Simulation summary

We ran PBEsol on Al₅Ir₄Ge (space group Cmmm, no. 65) and found that its computed energy band gap is 0.0 eV.
We ran HSE06 on Ti2IrGa3 (space group R-3m) and found that its computed energy band gap is 0.0 eV.
When stannite ZnCu₂GeS₄ (space group I-42m, no. 121) (+4.5% shear strain between [001] and [100]) is calculated with PBEsol+D3(BJ), the computed energy band gap is 0.5 eV. Measurements on unstrained ZnCu2GeS4 (stannite, I-42m) find a band gap of 2.25 eV (300 K, direct).
When Si5Ge6C (space group Pm) (at 6 GPa) is calculated with r2SCAN, the computed energy band gap is 0.0 eV.
We ran DD-RSH-CAM on C₁₀H₁₅N₃O₈ (space group P1, no. 1) and found that its computed energy band gap is 8.2 eV.
We ran PBEsol on B₄P₃Bi (space group Amm2, no. 38) and found that its computed energy band gap is 0.0 eV.
When V2Pd3 (space group I4/mmm) (+3% uniaxial strain along [110]) is calculated with revTPSS, the computed energy band gap is 0.0 eV.
When Ga₂Co₂Se₅ (space group P-3m1, no. 164) (at 4.5 GPa) is calculated with HSE06, the computed energy band gap is 0.0 eV.
We ran PBEsol+DMFT on CuPdPSeS (space group Cmc2₁, no. 36) (on the lattice of PdCuAsSeS) and found that its computed energy band gap is 0.0 eV.
When Be4FePb (space group F-43m) is calculated with PBEsol+DMFT, the computed energy band gap is 0.0 eV.
When Nb4Co3PtSi8 (space group I-42m) is calculated with N12, the computed energy band gap is 0.0 eV.
We ran HSE06 on Ta3NbO10 (space group Cm) (+1.6% biaxial strain in the (001) plane) and found that its computed energy band gap is 3.2 eV.